DFT results

α-BaZr(PO4)2 by r2SCAN+rVV10 -> mass per unit volume 3.94 g cm⁻³, energy relative to competing phases -11 meV/atom, cohesive energy 6.29 eV atom⁻¹